Calculations on MnPt5 in Cmmm (+1% biaxial strain in the (010) plane) with DFT-PBEsol yield a magnetization M of 0.74 μB/atom.
With DFT-PBEsol, we obtain for MgCdZnTe3 in P1, No. 1 an atomic volume of 31.7 Å3/atom.